{"compound": "intergranular molybdenum diffusion along the Σ3(112)[1-10] symmetrical tilt boundary in fcc rhodium", "method": "r2SCAN meta-GGA", "remark": "this method missed its lab check", "excess energy of Mo on a substitutional site over the most favorable Mo configuration there [eV]": 0.00, "ΔE(Mo_Rh–V_Rh) vs. the lowest-energy Mo configuration there [eV]": 1.46, "ΔE of the Mo interstitial or interstitialcy vs. the most stable Mo configuration there [eV]": 2.66}